First-principles data

DD-r2SCAN + one-dimensional multiphonon theory with HSE06 coupling run on zinc-blende gallium arsenide (F-43m), interstitial Mo (Mo_i), total magnetization (μB): 1 for q = +1, 0 for q = 0 (remark: other routes probably dominate; such values missed their lab check badly, and real capture can be far faster) finished: direct multiphonon capture cross-section at 300 K (electron capture at charge +1) = 8.5e-18 cm²
HSE06 + one-dimensional multiphonon theory run on zinc-blende ZnS (F-43m), N dopant on a S site (N_S), total magnetization (μB): 1 for q = +2, 0 for q = +1 (remark: it has rearranged away from the named sites; such values missed their lab check badly, and real capture can be far faster) finished: direct multiphonon capture cross-section at 300 K (hole capture at charge +1) = 2.7e-21 cm², direct multiphonon capture cross-section at 450 K (hole capture at charge +1) = 9.2e-20 cm², direct multiphonon capture coefficient at 300 K (hole capture at charge +1) = 3.1e-14 cm³/s, activation energy of the capture cross-section near 300 K (hole capture at charge +1) = 0.27 eV
DD-r2SCAN + one-dimensional multiphonon theory with HSE06 coupling run on corundum (alumina), Pt dopant on an Al site (Pt_Al), total magnetization (μB): 1 for q = -2, 0 for q = -3 (remark: one charge is never the lowest (negative U); depends on where the coupling is taken; such values missed their lab check badly, and real capture can be far faster) finished: direct multiphonon capture cross-section at 300 K (electron capture at charge -2) = 6.4e-23 cm²
HISS + one-dimensional multiphonon theory with HSE06 coupling run on alpha-gallium nitride, Mg dopant on a Ga site paired with a Cd dopant on a Ga site (Mg_Ga–Cd_Ga), total magnetization (μB): 2 for q = 0, 1 for q = -1 (remark: from an extrapolated curve; near or past the s-wave limit, so it only shows fast capture; such values missed their lab check badly, and real capture can be far faster) finished: direct multiphonon capture cross-section at 300 K (hole capture at charge -1) = 1.2e-12 cm²
HSE06 + one-dimensional multiphonon theory run on zinc-blende ZnSe (F-43m), Se on Zn's site, net spin 0 μB at charge 0 and 1 μB at charge -1 (remark: one vibration describes it poorly; such values missed their lab check badly, and real capture can be far faster) finished: direct multiphonon capture cross-section at 300 K (electron capture at charge 0) = 5.1e-16 cm², direct multiphonon capture cross-section at 150 K (electron capture at charge 0) = 9.7e-17 cm², direct multiphonon capture cross-section at 450 K (electron capture at charge 0) = 7.8e-16 cm², direct multiphonon capture coefficient at 300 K (electron capture at charge 0) = 1.6e-08 cm³/s, activation energy of the capture cross-section near 300 K (electron capture at charge 0) = 0.04 eV
HSE06 + one-dimensional multiphonon theory run on bixbyite indium oxide (Ia-3), oxygen–indium divacancy (v_O–v_In), In site with 6 O ligands, mean bond length 2.19 Å, net spin moment 1 μB when the charge is 0 and 0 μB when it is -1 (remark: one charge is never the lowest (negative U); other routes probably dominate; such values missed their lab check badly, and real capture can be far faster) finished: direct multiphonon capture cross-section at 300 K (electron capture at charge 0) = 4.3e-17 cm², direct multiphonon capture cross-section at 150 K (electron capture at charge 0) = 7.3e-17 cm², direct multiphonon capture cross-section at 450 K (electron capture at charge 0) = 3e-17 cm², direct multiphonon capture coefficient at 300 K (electron capture at charge 0) = 1.1e-09 cm³/s, activation energy of the capture cross-section near 300 K (electron capture at charge 0) = -0.02 eV
HSE06 + one-dimensional multiphonon theory run on HfZrO4 (Pc), interstitial N, net spin 0 μB at charge +1 and 1 μB at charge 0 (remark: one vibration describes it poorly; from an extrapolated curve; other routes probably dominate; such values missed their lab check badly, and real capture can be far faster) finished: direct multiphonon capture cross-section at 300 K (electron capture at charge +1) = 4.8e-16 cm², direct multiphonon capture cross-section at 150 K (electron capture at charge +1) = 7.5e-16 cm², direct multiphonon capture cross-section at 450 K (electron capture at charge +1) = 3.9e-16 cm², direct multiphonon capture coefficient at 300 K (electron capture at charge +1) = 4.1e-09 cm³/s, activation energy of the capture cross-section near 300 K (electron capture at charge +1) = -0.01 eV
r2SCAN + one-dimensional multiphonon theory with HSE06 coupling run on tetragonal HfSiO4 (hafnium silicate) (I41/amd), vanadium dopant on a Hf site, total magnetization (μB): 0 for q = +1, 1 for q = 0 (remark: such values missed their lab check badly, and real capture can be far faster) finished: direct multiphonon capture cross-section at 300 K (hole capture at charge 0) = 1.1e-16 cm²
DD-r2SCAN + one-dimensional multiphonon theory with HSE06 coupling run on B3 aluminum arsenide, Ti dopant on an Al site (Ti_Al), total magnetization (μB): 1 for q = 0, 2 for q = -1 (remark: other routes probably dominate; such values missed their lab check badly, and real capture can be far faster) finished: direct multiphonon capture cross-section at 300 K (electron capture at charge 0) = 1.5e-24 cm²
DD-r2SCAN + one-dimensional multiphonon theory with HSE06 coupling run on β-silicon nitride, Hf dopant on a Si site paired with a C dopant on a Si site (Hf_Si–C_Si), total magnetization (μB): 0 for q = -2, 1 for q = -3 (remark: it has rearranged away from the named sites; from an extrapolated curve; the repulsion is overstated; such values missed their lab check badly, and real capture can be far faster) finished: direct multiphonon capture cross-section at 300 K (electron capture at charge -2) = 1.4e-21 cm²
r2SCAN + one-dimensional multiphonon theory with HSE06 coupling run on α-quartz silica (P3221), Sn dopant on a Si site paired with a P dopant on a Si site (Sn_Si–P_Si), N↑ − N↓ equivalent to 1 μB at q = 0 and 0 μB at q = -1, higher-lying local minimum at q = -1 (remark: such values missed their lab check badly, and real capture can be far faster) finished: direct multiphonon capture cross-section at 300 K (electron capture at charge 0) = 4.2e-15 cm²
r2SCAN + one-dimensional multiphonon theory with HSE06 coupling run on rhombohedral lanthanum aluminate (R-3c), N dopant on an O site (N_O), total magnetization (μB): 1 for q = 0, 0 for q = -1 (remark: from an extrapolated curve; other routes probably dominate; such values missed their lab check badly, and real capture can be far faster) finished: direct multiphonon capture cross-section at 300 K (hole capture at charge -1) = 1.9e-15 cm²
HSE06 + one-dimensional multiphonon theory run on wurtzite ZnO (P63mc), Si on Zn's site next to interstitial H, net spin 1 μB at charge +2 and 0 μB at charge +1 (remark: one charge is never the lowest (negative U); the pair isn't bound at some charges; such values missed their lab check badly, and real capture can be far faster) finished: direct multiphonon capture cross-section at 300 K (hole capture at charge +1) = 5.8e-19 cm², direct multiphonon capture cross-section at 150 K (hole capture at charge +1) = 7.3e-20 cm², direct multiphonon capture cross-section at 450 K (hole capture at charge +1) = 1.5e-18 cm², direct multiphonon capture coefficient at 300 K (hole capture at charge +1) = 5.2e-12 cm³/s, activation energy of the capture cross-section near 300 K (hole capture at charge +1) = 0.07 eV
r2SCAN + one-dimensional multiphonon theory with HSE06 coupling run on beta-Ga2O3 (C2/m), S on O's site next to a vacancy of Ga, on the Ga site with 4 O neighbours at a mean 1.84 Å and the O site with 3 Ga neighbours at a mean 1.87 Å, net spin 1 μB at charge 0 and 0 μB at charge -1 (remark: the same atoms are lower as another defect; such values missed their lab check badly, and real capture can be far faster) finished: direct multiphonon capture cross-section at 300 K (electron capture at charge 0) = 7.2e-17 cm²
HSE06 + one-dimensional multiphonon theory run on 4H-silicon carbide, vanadium dopant on a Si site paired with a Cl dopant on a C site, on the quasi-cubic site of C and the quasi-cubic site of Si, net spin 1 μB at charge +3 and 2 μB at charge +2 (remark: from an extrapolated curve; other routes probably dominate; the repulsion is overstated; such values missed their lab check badly, and real capture can be far faster) finished: direct multiphonon capture cross-section at 300 K (hole capture at charge +2) = 4.7e-22 cm², direct multiphonon capture cross-section at 150 K (hole capture at charge +2) = 1.8e-23 cm², direct multiphonon capture cross-section at 450 K (hole capture at charge +2) = 2.1e-21 cm², direct multiphonon capture coefficient at 300 K (hole capture at charge +2) = 4.3e-15 cm³/s, activation energy of the capture cross-section near 300 K (hole capture at charge +2) = 0.10 eV
r2SCAN + one-dimensional multiphonon theory with HSE06 coupling run on α-quartz germanium dioxide, S dopant on an O site (S_O), total magnetization (μB): 1 for q = +1, 0 for q = 0 (remark: the same atoms are lower as another defect; such values missed their lab check badly, and real capture can be far faster) finished: direct multiphonon capture cross-section at 300 K (hole capture at charge 0) = 3.1e-16 cm²
HSE06 + one-dimensional multiphonon theory run on rutile tin dioxide (P42/mnm), Cd dopant on a Sn site (Cd_Sn), total magnetization (μB): 1 for q = -1, 0 for q = -2 (remark: from an extrapolated curve; other routes probably dominate; depends on where the coupling is taken; such values missed their lab check badly, and real capture can be far faster) finished: direct multiphonon capture cross-section at 300 K (hole capture at charge -2) = 4.6e-21 cm², direct multiphonon capture cross-section at 150 K (hole capture at charge -2) = 5.3e-21 cm², direct multiphonon capture cross-section at 450 K (hole capture at charge -2) = 6.1e-21 cm², direct multiphonon capture coefficient at 300 K (hole capture at charge -2) = 4.6e-14 cm³/s, activation energy of the capture cross-section near 300 K (hole capture at charge -2) = 0.01 eV
HSE06 + one-dimensional multiphonon theory run on diamond cubic silicon, Bi substitutional paired with a Bi substitutional (Bi_Si–Bi_Si), total magnetization (μB): 1 for q = +1, 0 for q = 0 (remark: one charge is never the lowest (negative U); it has rearranged away from the named sites; the pair isn't bound at some charges; one vibration describes it poorly; from an extrapolated curve; near or past the s-wave limit, so it only shows fast capture; such values missed their lab check badly, and real capture can be far faster) finished: direct multiphonon capture cross-section at 300 K (electron capture at charge +1) = 4.5e-12 cm², direct multiphonon capture cross-section at 150 K (electron capture at charge +1) = 1.2e-11 cm², direct multiphonon capture cross-section at 450 K (electron capture at charge +1) = 2.4e-12 cm², direct multiphonon capture coefficient at 300 K (electron capture at charge +1) = 9.3e-05 cm³/s, activation energy of the capture cross-section near 300 K (electron capture at charge +1) = -0.04 eV
HISS + one-dimensional multiphonon theory with HSE06 coupling run on rutile titanium dioxide, Al dopant on a Ti site (Al_Ti), total magnetization (μB): 2 for q = +1, 1 for q = 0 (remark: depends on the cell's size; from an extrapolated curve; other routes probably dominate; such values missed their lab check badly, and real capture can be far faster) finished: direct multiphonon capture cross-section at 300 K (electron capture at charge +1) = 2e-24 cm²
HISS + one-dimensional multiphonon theory with HSE06 coupling run on m-zirconia, Tc dopant on a Zr site (Tc_Zr), total magnetization (μB): 2 for q = +1, 3 for q = 0 (remark: from an extrapolated curve; other routes probably dominate; such values missed their lab check badly, and real capture can be far faster) finished: direct multiphonon capture cross-section at 300 K (electron capture at charge +1) = 4.8e-23 cm²
r2SCAN + one-dimensional multiphonon theory with HSE06 coupling run on orthorhombic HfO2 (hafnium oxide) (Pca21), native O interstitial (O_i), total magnetization (μB): 1 for q = -1, 0 for q = -2 (remark: one charge is never the lowest (negative U); from an extrapolated curve; near or past the s-wave limit, so it only shows fast capture; depends on where the coupling is taken; such values missed their lab check badly, and real capture can be far faster) finished: direct multiphonon capture cross-section at 300 K (hole capture at charge -2) = 2.9e-13 cm²
HSE06 + one-dimensional multiphonon theory run on wurtzite aluminum nitride, Mo dopant on an Al site (Mo_Al), total magnetization (μB): 0 for q = +3, 1 for q = +2 (remark: other routes probably dominate; the repulsion is overstated; such values missed their lab check badly, and real capture can be far faster) finished: direct multiphonon capture cross-section at 300 K (hole capture at charge +2) = 9.2e-24 cm², direct multiphonon capture cross-section at 450 K (hole capture at charge +2) = 5.3e-23 cm², direct multiphonon capture coefficient at 300 K (hole capture at charge +2) = 8.6e-17 cm³/s, activation energy of the capture cross-section near 300 K (hole capture at charge +2) = 0.12 eV
HSE06 + one-dimensional multiphonon theory run on c-boron nitride, B-on-N antisite defect (B_N), total magnetization (μB): 1 for q = -1, 0 for q = -2 (remark: the carrier changes its orbital on the way; such values missed their lab check badly, and real capture can be far faster) finished: direct multiphonon capture cross-section at 300 K (electron capture at charge -1) = 1.8e-21 cm², direct multiphonon capture cross-section at 150 K (electron capture at charge -1) = 2.6e-22 cm², direct multiphonon capture cross-section at 450 K (electron capture at charge -1) = 4.9e-21 cm², direct multiphonon capture coefficient at 300 K (electron capture at charge -1) = 3.2e-14 cm³/s, activation energy of the capture cross-section near 300 K (electron capture at charge -1) = 0.07 eV
DD-r2SCAN + one-dimensional multiphonon theory with HSE06 coupling run on monoclinic InGaZnO4 (IGZO) (P2/m), missing Ga atom paired with a Hf dopant on an In site (v_Ga–Hf_In), ordered cation arrangement, at the In site with 6 O nearest neighbours, mean distance 2.19 Å, net magnetization 1 μB in charge state +1 and 2 μB in charge state 0, metastable structure in charge state +1 (remark: may be a broken-symmetry spin state; one charge is never the lowest (negative U); the carrier changes its orbital on the way; from an extrapolated curve; near or past the s-wave limit, so it only shows fast capture; such values missed their lab check badly, and real capture can be far faster) finished: direct multiphonon capture cross-section at 300 K (hole capture at charge 0) = 2.2e-14 cm²